BaCaTi2O6 (R3) / rigid-ion Morse (force field) / mean atomic volume: 13.6 A^3/atom
Zr₄V₃CrGe₄ (#12) / GGA-PBEsol / softest optical mode frequency at q = 0 (negative if unstable): -26.84 cm-1